- Y4AgAl3 (I4/mmm): DFT-PBEsol bulk modulus B_0 70 GPa
- Ba4AgZn (P4/mmm): PET-OMat-S (machine-learned potential) bulk modulus B_0 13 GPa
- InAl2GaTeSe3 (No. 8): rVV10 bulk modulus B_0 27 GPa
- GeSe2O8 (No. 12): rVV10 bulk modulus B_0 21 GPa
- Nb5Ga (P2/m): MACE-MPA-0 (machine-learned potential) bulk modulus B_0 177 GPa
- TiRu2 (No. 227): HISS+SOC bulk modulus B_0 263 GPa
- InAl3PSb3 (No. 25): DFT-PBEsol bulk modulus B_0 57 GPa
- BaZnSi3 (No. 107): DFT-PBEsol bulk modulus B_0 70 GPa
- YScAs2 (R-3m): DFT-r2SCAN bulk modulus B_0 86 GPa
- AgInGeO4 (I-4): DFT-r2SCAN bulk modulus B_0 63 GPa
- CsRb2BiF6 (No. 146): CAM-B3LYP bulk modulus B_0 23 GPa
- MgCoGa (No. 107): HISS (remark: doubtful) bulk modulus B_0 45 GPa
- Sr2H2BrI (P4mm): DFT-HSE06 bulk modulus B_0 19 GPa
- Sc3Rh2Pt (No. 123): SOGGA11 bulk modulus B_0 135 GPa
- Ba2Ag2SeTeH2 (No. 99): DFT-PBEsol bulk modulus B_0 41 GPa
- Ca3Al2O6 (C3A) (No. 139): DFT-PBEsol bulk modulus B_0 144 GPa
- HfSeH2 (No. 160): DFT-PBEsol bulk modulus B_0 115 GPa
- Cs2NaRhCl6 (No. 164): PET-OMAD-S (machine-learned potential) bulk modulus B_0 9 GPa
- Co2Cd2Ge (No. 164): DFT-HSE06 bulk modulus B_0 111 GPa
- HfPtGa (P-6m2): DFT-PBEsol bulk modulus B_0 170 GPa
- NbAuAl (No. 107): PET-OMAD-S (machine-learned potential) bulk modulus B_0 157 GPa
- CsCaAt3 (P63/mmc): PET-MAD-S 1.6 (machine-learned potential) bulk modulus B_0 9 GPa
- FrScS2 (No. 194): PET-MAD-S 1.6 (machine-learned potential) bulk modulus B_0 53 GPa
- HfCo3B (Pm-3m): BEEF-vdW bulk modulus B_0 213 GPa